We ran r²SCAN on CuAgZnSiTe4 (C2) (remark: doubtful: it includes the strain energy of another functional's geometry) and found that its ΔE_mix vs. I-42m Cu2ZnSiTe4 and I-42m Ag2ZnSiTe4 is 4.061 meV per atom.